Calculated properties

Task: estimate the PET-OMat-S (machine-learned potential) result for rhombohedral In2NSe (R-3m) (remark: without LO-TO splitting).
Answer: top zone-centre optical mode 195 cm^-1

Q: What does SevenNet-l3i5 (machine-learned potential) give for tetragonal CoNi4Si10 (I4/mmm) (remark: without LO-TO splitting)?
A: The top zone-centre optical mode is 371 cm^-1.

Q: What does MACE-MPA-0 (machine-learned potential) give for orthorhombic SrCaRu2O6 (Amm2) (remark: without LO-TO splitting)?
A: The top zone-centre optical mode is 552 cm^-1.

Q: What does PET-OMat-S (machine-learned potential) give for tetragonal TaNbPt6 (P4/mmm) (remark: without LO-TO splitting)?
A: The top zone-centre optical mode is 186 cm^-1.